Calculated properties

Cs₂O₁₁P₄ (P2₁2₁2, orthorhombic) by HSEsol => calculated direct band gap 6.75 eV, calculated band-gap energy (incl. SOC) 6.75 eV, density ρ 2.66 g/cc, formation energy with respect to competing phases 16 meV per atom
FLaN₂Si (C222₁, orthorhombic) by r2SCANh => calculated direct band gap 2.57 eV, calculated band-gap energy (incl. SOC) 2.02 eV, density ρ 5.20 g/cc, formation energy with respect to competing phases 203 meV per atom
MgAl2WN4 (P63/mmc) by HSE06 => calculated direct band gap 2.28 eV, density ρ 6.58 g/cc, formation energy with respect to competing phases 155 meV per atom
Bi₂Sn₃Te₆ (C2/m, monoclinic) by HSE06 => calculated direct band gap 0.34 eV
CsICl2 (P63/mmc) by HSE06+D3 => calculated direct band gap 3.77 eV, calculated band-gap energy (incl. SOC) 3.25 eV, density ρ 3.82 g/cc, formation energy with respect to competing phases 132 meV per atom [experiment: CsICl2 (R-3m): density 3.86 g/cm³]
Bi₂O₇Ti₂ (P3₁, trigonal) by r2SCANh => calculated direct band gap 3.75 eV, calculated band-gap energy (incl. SOC) 3.60 eV, density ρ 7.32 g/cc, formation energy with respect to competing phases 24 meV per atom [experiment: Bi2O7Ti2 (Fd-3m): band gap 3.0 eV, band gap 2.9 eV (powder)]
AgScSe₂ (R3̄m, rhombohedral) by HSE06 => calculated direct band gap 2.50 eV, calculated band-gap energy (incl. SOC) 1.76 eV
Ag₂GeMgTe₄ (I4̄, tetragonal) by HSE06 => calculated direct band gap 1.15 eV, density ρ 5.32 g/cc, formation energy with respect to competing phases -4 meV per atom
AlGe2As (Pmn21) by r2SCANh => calculated direct band gap 1.41 eV, calculated band-gap energy (incl. SOC) 1.32 eV, density ρ 4.50 g/cc, formation energy with respect to competing phases 41 meV per atom
IrO₁₂Y₆ (R3̄, rhombohedral) by HSE06 => calculated direct band gap 2.21 eV
NaAlTe2 (Ibam) by r2SCAN+rVV10 => calculated direct band gap 1.73 eV
O₄SbY (C2/c, monoclinic) by HSE06 => calculated direct band gap 4.06 eV